Crystal  Symmetry  Theory  Result
LuSc4  I4/mmm  PET-OMat-S (machine-learned potential)  energy of formation 0.06 eV per atom
Ti-Nb-Mg compound Ti₂NbMg  P4/mmm  r2SCAN  resistivity times mean free path, ρλ (in the basal plane) 8.958 10⁻¹⁶ Ω m²; resistivity times mean free path, ρλ (along c) 13.97 10⁻¹⁶ Ω m²